a-In–Ga–Zn–O with cation ratio In:Ga:Zn = 3:2:1, In atom (bonded to 6 O; 2.87 Å from the defect) at interstitial H (charge -1; as a hydroxyl; nearest metals Ga at 2.3 Å, Ga at 2.6 Å, Zn at 2.6 Å, Ga at 2.7 Å and In at 2.9 Å) by HSE06 on r2SCAN geometries (remark: such values missed their lab check, which had only other elements; a learned potential made the glass; it may ionize in a larger cell; metals trap two of the electrons, and in HSE06 such forms are almost never as stable as charge +1) → ¹¹⁵In quadrupole coupling C_Q (eQV_zz/h) 162 MHz
amorphous In-Ga-Zn oxide (In:Ga:Zn = 5:1:6), In atom (bonded to 6 O; 2.62 Å from the defect) at interstitial H (charge -1; as a hydroxyl; nearest metals Zn at 2.4 Å, Zn at 2.4 Å, In at 2.6 Å, In at 2.7 Å and Ga at 3.1 Å) by r²SCAN (remark: such values missed their lab check, which had only other elements; a learned potential made the glass; it may ionize in a larger cell; metals trap two of the electrons, and in HSE06 such forms are almost never as stable as charge +1) → ¹¹⁵In quadrupole coupling C_Q (eQV_zz/h) -215 MHz, electric-field-gradient (EFG) asymmetry η 0.66